Calculated properties

* CrTi3Sn2(PO4)6 (R3, No. 146): r2SCAN+U volume per atom 13.1 Å^3/atom
* ZrTaAl4 (F-43m, No. 216): r2SCAN unscreened Drude ħω_p 4.23 eV, lowest plasmon energy 17.38 eV, solar absorptance at zero transmittance 44 %, visible light transmittance of a 10 nm film 19 %, mean interband ε″ (800–2500 nm) 33
* Mn3Sn (Pm-3n): r2SCAN mean net atomic charge of Mn from Bader analysis 0.27 e, mean net atomic charge of Sn from Bader analysis -0.80 e
* NiSbO4 (I41md, No. 109): r2SCAN+U absolute value of the nuclear quadrupole coupling constant of antimony 100 MHz, highest ν_NQR(Sb) 28.3 MHz
* Ba2Mo3O10 (C2/m, No. 12): r2SCAN+U second-order elastic constant C11 233 GPa, second-order elastic constant C12 86.3 GPa, second-order elastic constant C13 59.6 GPa, second-order elastic constant C22 167 GPa, second-order elastic constant C23 70.1 GPa, second-order elastic constant C33 135 GPa
* BaAgGa (C2/m, No. 12): r2SCAN unscreened Drude ħω_p 2.96 eV, smallest principal Drude plasma energy ħω_p 1.97 eV, lowest plasmon energy 8.60 eV, plasmonic FOM (−Re ε/Im ε) at 633 nm 0.13, solar absorptance at zero transmittance 46 %, visible light transmittance of a 10 nm film 34 %
* AgZnF5 (P-1, No. 2): r2SCAN ΔE_hull 67 meV per atom, cohesive energy 2.97 eV/atom, theoretical density 4.69 g/cm3
* Pt3Bi2Sb2 (P21/c, No. 14): r2SCAN Drude plasma energy ħΩ_p 3.38 eV, RMS Fermi velocity 4.98 ×10⁵ m/s, ρλ 23.1 ×10⁻¹⁶ Ω m², smallest intraband plasma frequency 3.11 eV, largest principal value of ωp 3.57 eV, figure of merit ρλ along the optimal transport axis 21.3 ×10⁻¹⁶ Ω m²